Formula  Space group  System  Functional  Result
Rb2HgO2  I4/mmm, tetragonal  at 300 K  DFT (r2SCAN)  lattice thermal conductivity (kL) 2.2 W/(m·K); lattice thermal conductivity κl in the absence of isotopic disorder 2.2 W/(m·K); κL at 100 nm grain size 1.7 W/(m·K); thermal diffusivity due to phonons 1.4 mm²/s; constant-volume heat capacity 1.54 MJ/(m³ K); anharmonic phonon line width in % of frequency (heat-capacity-weighted average) 5.9
MnGa2S4  P-42m, tetragonal  at 300 K  DFT (r2SCAN)  lattice thermal conductivity (kL) 15 W/(m·K); lattice thermal conductivity κl in the absence of isotopic disorder 15 W/(m·K); κL at 100 nm grain size 7.2 W/(m·K); thermal diffusivity due to phonons 8.9 mm²/s; constant-volume heat capacity 1.71 MJ/(m³ K); anharmonic phonon line width in % of frequency (heat-capacity-weighted average) 0.76
PdVF6  P-1, triclinic  at 600 K  r2SCAN+U  lattice thermal conductivity (kL) 2.6 W/(m·K); lattice thermal conductivity κl in the absence of isotopic disorder 2.6 W/(m·K); κL at 100 nm grain size 2.2 W/(m·K); thermal diffusivity due to phonons 0.84 mm²/s; constant-volume heat capacity 3.05 MJ/(m³ K); anharmonic phonon line width in % of frequency (heat-capacity-weighted average) 7.5
Ba2Zn2Sb2O  P63/mmc  at 600 K  r2SCAN+rVV10  lattice thermal conductivity κL in the a direction 1.8 W/(m·K); κL along b 1.8 W/(m·K); c-axis phonon thermal conductivity kph 1.4 W/(m·K)